{"formula": "Cd6MnO8", "sg": "Fm-3m", "xc": "hybrid DFT (HSE06)", "formation energy [eV/atom]": -1.17}